DFT results

## In$_4$Ga$_2$AlAs$_7$ (C2, #5)
optB88-vdW results
remark: doubtful: the gap is so narrow that the bands may be crossed or inverted
theoretical electronic band gap: 0.12 eV

## MgCdHg2Te4 (P4mm)
LDA results
theoretical electronic band gap: 0.00 eV